orthorhombic CsPbBr3 by LDA => energy relative to the Pm-3m structure -55.74 meV/atom
BeHg3S4 (space group P-43m), P = 0.5 GPa by rSCAN => calculated smallest direct gap 0.938 eV
C9H4Cl3IO (space group P-1), P = 3 GPa by r2SCAN+D3(BJ) (remark: doubtful) => mean electron effective mass 1.90 electron masses
KMgBiI6 (space group P312), +1% equibiaxial strain in (0001) by PBEsol+D3(BJ) => calculated smallest direct gap 2.834 eV